Simulation summary

Task: estimate the rVV10 result for monoclinic InBNSb (Cm).
Answer: mean distance from the B site to its first shell of neighbours 1.635 Å

Task: estimate the DFT-PBEsol result for monoclinic B$_3$Al$_3$N$_4$P$_2$ (Cm).
Answer: mean distance from the B site to its first shell of neighbours 1.884 Å